Sc4Ir3Ag (P4/mmm); DFT-r2SCAN; reflectivity (450 nm) 34 %; reflectivity (550 nm) 50 %; reflectivity (633 nm) 61 %; reflectivity (650 nm) 62 %
SnGa$_6$Zn$_2$ (P4/mmm, tetragonal); DFT-r2SCAN; reflectivity (450 nm) 90 %; reflectivity (550 nm) 90 %; reflectivity (633 nm) 89 %; reflectivity (650 nm) 89 %
Y$_5$SeS$_5$ (C2/m, monoclinic); DFT-r2SCAN; reflectivity (450 nm) 7 %; reflectivity (550 nm) 8 %; reflectivity (633 nm) 47 %; reflectivity (650 nm) 55 %
Ni$_2$YLa$_2$B$_2$N$_3$ (I4/mmm, tetragonal); DFT-r2SCAN; reflectivity (450 nm) 33 %; reflectivity (550 nm) 31 %; reflectivity (633 nm) 32 %; reflectivity (650 nm) 32 %
RuMg$_7$Y$_3$ (P6$_3$/mmc, hexagonal); DFT-r2SCAN; reflectivity (450 nm) 61 %; reflectivity (550 nm) 64 %; reflectivity (633 nm) 69 %; reflectivity (650 nm) 70 %
PdNi$_3$Ca$_2$Ge$_4$ (P-4m2, tetragonal); DFT-r2SCAN; reflectivity (450 nm) 46 %; reflectivity (550 nm) 55 %; reflectivity (633 nm) 63 %; reflectivity (650 nm) 65 %
NbTi$_4$SiSb$_2$ (I4/mcm, tetragonal); DFT-r2SCAN; reflectivity (450 nm) 47 %; reflectivity (550 nm) 46 %; reflectivity (633 nm) 51 %; reflectivity (650 nm) 53 %
SnRuNiMg (F-43m, cubic); DFT-r2SCAN; reflectivity (450 nm) 43 %; reflectivity (550 nm) 46 %; reflectivity (633 nm) 52 %; reflectivity (650 nm) 54 %
CeOsSi (P4/nmm); DFT-r2SCAN; reflectivity (450 nm) 44 %; reflectivity (550 nm) 41 %; reflectivity (633 nm) 46 %; reflectivity (650 nm) 47 %
Ga$_4$Cu$_3$MgSr$_2$ (P-4m2, tetragonal); DFT-r2SCAN; reflectivity (450 nm) 45 %; reflectivity (550 nm) 74 %; reflectivity (633 nm) 75 %; reflectivity (650 nm) 75 %
Al$_2$CuMn (P4/mmm, tetragonal); DFT-r2SCAN; reflectivity (450 nm) 50 %; reflectivity (550 nm) 52 %; reflectivity (633 nm) 51 %; reflectivity (650 nm) 51 %
MgWNi6 (P4/mmm); DFT-r2SCAN; reflectivity (450 nm) 65 %; reflectivity (550 nm) 64 %; reflectivity (633 nm) 67 %; reflectivity (650 nm) 67 %
ZnPt$_3$Y$_2$Ge$_4$ (P-4m2, tetragonal); DFT-r2SCAN; reflectivity (450 nm) 46 %; reflectivity (550 nm) 46 %; reflectivity (633 nm) 45 %; reflectivity (650 nm) 46 %
FeTa$_2$ (I4/mmm, tetragonal); DFT-r2SCAN; reflectivity (450 nm) 58 %; reflectivity (550 nm) 58 %; reflectivity (633 nm) 61 %; reflectivity (650 nm) 61 %
InCu$_2$Ge (P2$_1$/m, monoclinic); DFT-r2SCAN; reflectivity (450 nm) 69 %; reflectivity (550 nm) 71 %; reflectivity (633 nm) 71 %; reflectivity (650 nm) 71 %
Ga$_3$Cu$_3$Mg (R-3, rhombohedral); DFT-r2SCAN; reflectivity (450 nm) 61 %; reflectivity (550 nm) 52 %; reflectivity (633 nm) 46 %; reflectivity (650 nm) 45 %
GaRh$_5$Sc$_6$ (Immm, orthorhombic); DFT-r2SCAN; reflectivity (450 nm) 31 %; reflectivity (550 nm) 38 %; reflectivity (633 nm) 55 %; reflectivity (650 nm) 58 %
ScY$_2$Ca$_3$Se$_6$ (C2/m, monoclinic); DFT-r2SCAN; reflectivity (450 nm) 10 %; reflectivity (550 nm) 6 %; reflectivity (633 nm) 16 %; reflectivity (650 nm) 21 %
Bi$_2$InCa$_2$ (P6$_3$/mmc, hexagonal); r²SCAN+rVV10; reflectivity (450 nm) 42 %; reflectivity (550 nm) 45 %; reflectivity (633 nm) 53 %; reflectivity (650 nm) 54 %
SrIr2Zn3 (P6/mmm); DFT-r2SCAN; reflectivity (450 nm) 45 %; reflectivity (550 nm) 55 %; reflectivity (633 nm) 64 %; reflectivity (650 nm) 66 %
Mg3PdAu4 (P4/mmm); DFT-r2SCAN; reflectivity (450 nm) 66 %; reflectivity (550 nm) 69 %; reflectivity (633 nm) 76 %; reflectivity (650 nm) 77 %
Ir2CoSi (Cmcm); DFT-r2SCAN; reflectivity (450 nm) 50 %; reflectivity (550 nm) 51 %; reflectivity (633 nm) 52 %; reflectivity (650 nm) 52 %
Cu$_5$Ni (C2/m, monoclinic); DFT-r2SCAN; reflectivity (450 nm) 59 %; reflectivity (550 nm) 65 %; reflectivity (633 nm) 68 %; reflectivity (650 nm) 68 %
Ni$_2$NbTi (P4/mmm, tetragonal); DFT-r2SCAN; reflectivity (450 nm) 48 %; reflectivity (550 nm) 45 %; reflectivity (633 nm) 52 %; reflectivity (650 nm) 55 %